Computed values

crystal  system  method  remark  result
a-Ga2O3  one triplet O2 molecule, at the saddle point of the hop through one cell's limiting aperture, centered 1.44 Å from the closest atom of the undeformed glass, nearest contact O–Ga 2.16 Å  r2SCAN+rVV10  a learned potential made the glass; bonds of the glass change; the search can miss sites where the gas takes an electron or reacts; the gas only turns or shifts at the saddle; the gas is partly an ion, which semilocal DFT favours; some of the gas's spin passes to the glass; the barrier is only a lower bound for its path; a lower path may be missing  atoms-in-molecules (AIM) net molecular charge -0.41 e; retained fraction of the free molecule's spin moment, m/m_free 0.77; internuclear distance of the molecule's bond 1.276 Å; maximum atomic displacement of the glass 1.56 Å; energy cost of deforming the glass 2.80 eV
B-doped silica glass with B/Si = 4/15 (simulated as Si30B8O72)  one HF molecule, at one cell's bottleneck, in a ring of 8 Si, 2 B and 10 O atoms, centred 2.1 Å from the nearest atom of the undisturbed glass, closest contact H to O 1.46 Å, at the transition state  r2SCAN+rVV10  the glass is a bond-switching model  atoms-in-molecules (AIM) net molecular charge -0.05 e; internuclear distance of the molecule's bond 0.957 Å; maximum atomic displacement of the glass 0.32 Å; energy cost of deforming the glass 0.32 eV